Simulation summary

With transition-state theory on rev-vdW-DF2//r2SCAN+rVV10, we obtain for the reaction [C4H10O3P]H* + Hf(NMe2)4 → [C4H10O3P]Hf(NMe2)3* + HNMe2 (Hf(NMe2)4 = tetrakis(dimethylamido)hafnium) at a full inhibitor layer of butylphosphonic acid (bound by BuPO3H2 + OH* → PC4H10O3* + H2O; 4.5 per nm²), less one molecule per cell, on hydroxylated monoclinic ZrO2(-111) with 4.5 bridging OH nm⁻² (surface cell area 1.33 nm², p = 10 Pa) (remark: not checked against measurements; a chelated product may be lower; from a constrained structure, not a true saddle; the reference layer relaxed to a lower form; the top may be a constrained point on the way into the layer; with estimated vibrations) a log10 of the reverse rate constant in s⁻¹ (250 °C) of 3.6.

Calculations on the reaction [CH3O3S]* + Ru(EtCp)2 → EtCp* + [CH3O3S]Ru(EtCp) (Ru(EtCp)2 = bis(ethylcyclopentadienyl)ruthenium) at a full inhibitor layer of methanesulfonic acid (bound by MeSO3H + OH* → CH3SO3* + H2O; 0.7 per nm²) on methylated amorphous SiO2 with 2.8 Si-CH3/nm² and 1.4 OH/nm² (model of SiOCH) (supercell area of 1.45 nm²) with HSE06-D3(BJ)//r2SCAN+rVV10 (remark: not checked against measurements; one patch of a glass that a learned potential made; the slab may have a lower form) yield a reaction energy (from the separated reactants to the adsorbed products) of 2.11 eV and a reaction energy (from the separated reactants to the separated products) of 2.55 eV.

With r2SCAN+rVV10, we obtain for Pca2₁ HfO2:N (3.12% anion-site substitution, 1.56% of O sites vacant for charge compensation) (σ = 0, Hf32O61N2 supercell) (remark: not checked against measurements) a lattice constant a of 5.227 Å, a lattice constant b of 5.020 Å and a lattice constant c of 5.062 Å.

With r2SCAN on r2SCAN+rVV10 geometries, we obtain for a surface N atom (bonded to 2 H and Al, and to Si of the adsorbate; 0.1 Å above the adsorbate-free surface's top heavy atom) beside the adsorbed product of the step N-H* + SiH2Cl2 → N-SiH2Cl* + HCl on AlN(10-10), with one NH2 on each top Al and one H on each top N (coverage 1.08 per nm²) (remark: the product may have lower forms) a Bader charge of N (ground state) of -1.65 e and a Bader charge of N (with the core hole, counting its charge) of -1.43 e.

With r2SCAN + Landauer transport, we obtain for the (41-51) boundary between twin-related grains of WC-type MoP (remark: this method missed its lab check on pure metals' clean boundaries) a specific resistance of 3.60 fΩ m², a mean electron reflection probability of 68.7 % and a Landauer conductance per area of 0.1907 ×10¹⁵ S/m².

With r2SCAN, we obtain for an O atom (bonded to 1 In and 2 Zn; to 1 In and 3 Zn without the defect; 2.73 Å from the defect) at an O vacancy (charge +2; the missing O was bonded to 1 In, 1 Ga and 2 Zn; nearest metals In at 2.2 Å, Zn at 2.6 Å, Zn at 2.8 Å, Ga at 2.9 Å and Zn at 3.0 Å) in a-InGaZnO (In:Ga:Zn = 5:1:6) (remark: not checked against measurements; a learned potential made the glass; the structure isn't a minimum in HSE06; without the cell's charged background, about 0.2 eV higher per unit of positive charge; with the core hole its sign may differ) an initial-state O 1s binding-energy shift (relative to its element's mean in the defect-free film) of -0.26 eV and an initial-state O 1s binding-energy shift (relative to the same atom without the defect) of -0.23 eV.

With optB88-vdW//rev-vdW-DF2, we obtain for scission of SiH2F* into SiH2* and F* on the (011) face of PtSi terminated by Si (axes b < a < c) (remark: not checked against measurements) a reaction energy (each species adsorbed separately) of -0.29 eV.

Calculations on Rh(CH2CHCH2)(CO)* dissociation into Rh(CH2CHCH2)* and CO* on Rh(211) with RPBE//rev-vdW-DF2 (remark: the saddle is mainly another motion than the bond's breaking) yield an activation barrier from the adsorbed reactant of 0.48 eV.

With r2SCAN+rVV10, we obtain for an MFM capacitor at 0 V (ferroelectric: tetragonal P4mm PbTiO3 (001), both electrodes: Pt (001)) (single-domain PbO-terminated slab at -2% biaxial misfit strain, 17 cation layers thick, fcc Pt constrained to the slab's in-plane lattice, abrupt contacts) (remark: the same calculation in HSE06 missed its lab check) an electron barrier (interface that the polarization points away from) of 1.55 eV, an electron barrier (interface that the polarization points toward) of 0.90 eV, a hole barrier (interface that the polarization points away from) of 0.53 eV and a hole barrier (interface that the polarization points toward) of 1.18 eV.

With rev-vdW-DF2, we obtain for the band of the scissor of SiH2 bonded to two Si (mixed with the scissor of SiH2 bonded to Si; one mode per cell) at the reacting site after the step Si2H6(g) → Si2H5* + H* (at the two atoms of one dimer (bare Si and bare Si)) on clean Si0.75Ge0.25(001)-2×1 (simulation cell of 2.4 nm²) (remark: the product may have lower forms) a harmonic wavenumber of 881 cm-1.

Calculations on calcium- and titanium-codoped wurtzite GaN, with 25% and 25% of cation sites occupied, respectively (fully relaxed Ga24Ca12Ti12N48 supercell, one special quasi-random structure) with HSE06 (remark: not checked against measurements) yield a static permittivity perpendicular to c (at fixed strain) of 11.73 and a static permittivity along c (at fixed strain) of 13.85.

With r2SCAN+rVV10, we obtain for wurtzite AlN with Ca on 16.7% of the cation sites and Zr on 16.7% of the cation sites ((0001) film at -2% biaxial strain, one quasi-random Al32Ca8Zr8N48 cell) a mean Born effective charge of Al (perpendicular to c) of 2.62 e, a mean Born effective charge of Al (along c) of 2.73 e, a mean Born effective charge of Ca (perpendicular to c) of 2.21 e, a mean Born effective charge of Ca (along c) of 2.24 e, a mean Born effective charge of Zr (perpendicular to c) of 3.82 e and a mean Born effective charge of Zr (along c) of 3.97 e.

Calculations on defect complex V_O + 2 H near the heterointerface of an amorphous HfO2 film on amorphous In3GaZn2O8 (0.0 angstroms inside the HfO2 (amorphous) from interface 2) with r2SCAN (remark: one site in one model; includes a wider rearrangement of the stack; a lower structure may be missing; the passivant doesn't stay bonded at the defect; a nearby site is lower; a lower state of another sort isn't counted; not checked against measurements) yield a binding energy (positive if bound) relative to 2 free H atoms (Fermi level at the VBM of amorphous In3GaZn2O8) of 8.01 eV, a binding energy (positive if bound) relative to 2 free H atoms (Fermi level at mid-gap of amorphous In3GaZn2O8) of 6.83 eV and a binding energy (positive if bound) relative to 2 free H atoms (Fermi level at the CBM of amorphous In3GaZn2O8) of 5.65 eV.

Calculations on lone potassium adatom on suspended monolayer 1H-WS2 with one oxygen dopant replacing an S atom of the upper face (adatom arriving from the upper side, at its relaxed position, 81-atom periodic layer) with HSE06+rVV10 on r2SCAN+rVV10 geometries (remark: the spin state depends on the k-mesh) yield a highest filled level relative to the vacuum (on the atom's side) of -3.32 eV and a lowest empty level relative to the vacuum (on the atom's side) of -3.08 eV.

With ωB97X-D3(BJ), we obtain for gaseous TaO2I⁻ (doublet, anion of: iododioxotantalum) a Hirshfeld charge on the Ta atom of 0.37 e, a Hirshfeld charge on each O atom of -0.52 e, a Hirshfeld charge on the I atom of -0.32 e, a Hirshfeld spin population on the Ta atom of 0.97, a Hirshfeld spin population on each O atom of 0.00 and a Hirshfeld spin population on the I atom of 0.03.

With DD-PBE0, we obtain for a self-trapped hole center in the peroxide configuration (q = +2) in amorphous In-Ga-Zn oxide (2:1:1 cation ratio) (within a few Å of an O site at E_V, initially d(O–Zn) = 1.92 Å and d(O–In) = 2.06, 2.13 Å) (remark: a learned potential made the glass; not checked against measurements, and a related check on crystals missed; one site in one model) a transition level below conduction band (+2/0) of 1.81 eV and a transition level above valence band (+2/0) of 1.35 eV.